First-principles data

Calculations on the point defect Pb_V in orthorhombic VCl₂I [Amm2] (substitution level 1/8) with HSE06+D3(BJ) yield a total spin magnetic moment of the cell of 13 Bohr magnetons and a maximum local spin moment of 1.877 Bohr magnetons.

Calculations on the (100) surface of SrMgZnGe2 [I-4m2] (8.8 Å film) with AM05 (remark: doubtful) yield an electron work function of 2.69 eV.